Computed values

Within PBEsol + Kubo-Greenwood, randomly placed Ag atoms on Al sites in CuAl2 in I4/mcm (6.2 per 100 lattice sites, or 9% of the Al sites, atoms at rest, averaged over directions) is found to have a residual electrical resistivity of 16.9 μΩ·cm and a ρ_res/c (c = defect concentration) of 2.7 μΩ cm per % of sites.